First-principles data

wurtzite GaAs (P63mc), +0.75% uniaxial strain along [0001] / r2SCAN / calculated direct band gap 0.882 eV; vs lab value: unstrained GaAs (sphalerite, F-43m): band gap = 1.42 eV (298 K)
Rb₃Sb (Fm-3m), pressurized to 2 GPa / GW (G0W0@PBE) / calculated direct band gap 2.547 eV; vs lab value: Rb3Sb (β, Fm-3m) at ambient pressure: band gap = 1.0 eV
InGa5P3As3 (Pm), +3% uniaxial strain along [001], other dimensions held / PBE0@PBE / calculated direct band gap 1.814 eV
SrHfN2 (P4/nmm), at 20 GPa / PBEsol / calculated direct band gap 1.205 eV